Computed values

The removal of one surface atom as AlF3(g) on fluorinated α-Al2O3(0001), with 15.3 bridging F per nm², after adsorbing 4.4 HF per nm² (1.37 nm² cell) was studied in rev-vdW-DF2//r2SCAN+rVV10 (remark: not checked against measurements; a rebuilt layer, which a real surface needn't reach; an upper bound), where its ΔE_rem (minimum over sites found, any ligands supplied by the surface) equals 2.85 eV.
Within rev-vdW-DF2, an ordered monolayer of the carboxylic acid C7H5F9O2 (R-COOH → RCOO* + ½ H2, R = 1H,1H,2H,2H-perfluorohexyl) on bare Cu(111) substrate (coverage 2.6 molecules nm⁻², 1 per surface cell) (remark: this kind of calculation missed its lab check; such changes were mostly too negative) is found to have a Φ_coated − Φ_uncoated of -0.23 eV.
The reaction O-H* + Ru(EtCp)2 → O-Ru(EtCp)* + EtCpH (Ru(EtCp)2 = bis(ethylcyclopentadienyl)ruthenium) at a full inhibitor layer of 1,2,4-triazole (bound by triazole + OH* → C2H2N3* + H2O; 3.4 per nm²), less one molecule per cell, on amorphous SiO2 with 4.1 OH/nm² (1.45 nm² supercell, gas pressure 10 Pa) was studied in transition-state theory on HSE06-D3(BJ)//r2SCAN+rVV10 (remark: not checked against measurements; one patch of a glass that a learned potential made; the slab has a lower form; with estimated vibrations), where its Arrhenius parameter E_a for the rate constant from the adsorbed state at 250 °C equals 2.46 eV, its log10 of the forward rate constant from the adsorbed state (s⁻¹) at 250 °C equals -12.7, its log10 of the reverse rate constant in s⁻¹ at 250 °C equals 5.2, its E_a,des of the gaseous product at 250 °C (Arrhenius) equals 1.01 eV, its 250 °C desorption rate constant of the gaseous product, as log10(k/s⁻¹) equals 8.0 and its log10 of the reactive sticking coefficient at 250 °C equals -22.5.
Within r²SCAN, an O vacancy occupied by a single H atom in amorphous In-Ga-Zn-O (In:Ga:Zn = 1:3:2) (one H–Ga bond (1.71 Å) and one H–Zn bond (1.72 Å), first O neighbour of H at 2.65 Å, defect in the +1 charge state) (remark: a learned potential made the glass; this method's wavenumbers just missed their lab check) is found to have a maximum harmonic vibrational wavenumber of H of 1514 1/cm and a q_Bader(H) of -0.46 e.
An In atom (bonded to 6 O at 2.09 to 2.47 Å) in a-In–Ga–Zn–O with cation ratio In:Ga:Zn = 5:1:3 (quenched structure 2, no defects) was studied in HSE06 on r2SCAN geometries (remark: such values missed their lab check, which had only other elements; a learned potential made the glass), where its C_Q(¹¹⁵In) equals -187 MHz.
Within rev-vdW-DF2 with HSE06 band edges, the point defect P_i in hexagonal BN (using elemental reference phases for the atomic chemical potentials) (remark: a lower state may be missing; not checked against measurements) is found to have a ΔH_f (E_F = E_VBM + E_g/2) of 5.25 eV and a defect charge state q (E_F at midgap) of 0.00 e.
Co diffusion by exchange with a vacancy in NiSi (Pnma) (at a Si lattice site with a paired Si vacancy, cell axes ordered b < a < c) was studied in r²SCAN (remark: not checked against measurements; an upper bound; activation energies built on it missed their lab check), where its migration barrier E_m (∥ [010]) equals 0.94 eV, its upper bound on the migration barrier for three-dimensional diffusion equals 1.53 eV and its maximum saddle-point energy of the dopant-moving jumps, with the lowest dopant–vacancy pair as zero equals 0.39 eV.
SiMe3(NMe2) adsorbed on Si0.5Ge0.5(100)-(2×1), with one Cl on each dimer atom (molecular adsorption, coverage 0.82 nm⁻²) was studied in rev-vdW-DF2//r2SCAN+rVV10 (remark: not checked against measurements; one random arrangement of the alloy), where its E_ad (negative values indicate attraction to the surface) equals -0.46 eV.
Within PBEsol on r2SCAN geometries, Zr on W's site at the top of the slip by 1/2[11-1] on (112) in W (Im-3m) (remark: not checked against measurements) is found to have a segregation energy at the site closest to the fault plane (negative = bound) of -0.272 eV.
O at an interstitial site in amorphous InGaZnO4 formed by cooling at 3 K/ps (peroxo site, q = 0 geometry: d(O–Ga) = 2.02 Å, d(O–In) = 2.22 Å, d(O′–In) = 2.16 and 2.24 Å) was studied in HISS (remark: a learned potential made the glass; not checked against measurements, and a related check on crystals missed; a single hole may be bound too weakly; one site in one model), where its effective correlation energy U equals -0.41 eV.
Within RPBE on rescaled PBEsol geometries, an isolated [111] wire in vacuum, 0.42 nm in diameter, of CoAl (Pm-3m) (Al3Co3 per period, 6 atoms in total) (remark: not checked against measurements) is found to have a formation energy per atom relative to the parent bulk crystal at 0 K of 1.517 eV per atom and an energy relative to bulk, normalised to the nominal surface area (T = 0 K) of 2.19 J m⁻².
Within CCSD(T)//ωB97X-D3(BJ), the gas-phase electron-impact dissociative ionization e + BH(OH) → BH⁺ + OH + 2e (remark: not checked against measurements) is found to have a thermochemical onset at 0 K of 15.23 eV.
Within r2SCAN+rVV10//rev-vdW-DF2, Al(CH3)Cl* → Al(CH3)* + Cl* on Al/Ir-terminated IrAl(110) (remark: the same calculation in rev-vdW-DF2 missed its lab check) is found to have an activation energy from the adsorbed reactant of 0.14 eV.
gaseous Ge(OH)3⁻ (singlet, anion of: trihydroxogermanium) was studied in ωB97X-D3(BJ), where its central atom–ligand distance d(Ge–O) equals 1.888 angstrom and its O–Ge–O valence angle equals 94 degrees.
Within vdW-DF2, adsorbed CH3CO2H on the bare (110) facet of NiAl (molecular adsorption, coverage 1.08 nm⁻²) (remark: the same calculation in r2SCAN+rVV10 missed its lab check; at best metastable, as a reacted form is lower in r2SCAN+rVV10) is found to have an E_ad (negative values indicate attraction to the surface) of -0.59 eV.
An O atom (bonded to 2 In and 2 Zn; 3.37 Å from the defect) at an O vacancy (charge 0; the missing O was bonded to 1 In and 3 Zn; nearest metals In at 1.5 Å, Zn at 1.8 Å, Zn at 1.9 Å, Zn at 2.6 Å and Zn at 3.0 Å) in amorphous In-Ga-Zn oxide (In:Ga:Zn = 5:1:6) was studied in r²SCAN (remark: not checked against measurements; a learned potential made the glass; with the core hole its sign may differ), where its O 1s binding energy shift without final-state effects, relative to the O average in the defect-free film equals -0.04 eV and its initial-state oxygen 1s core-electron binding energy minus that of the same atom without the defect equals 0.09 eV.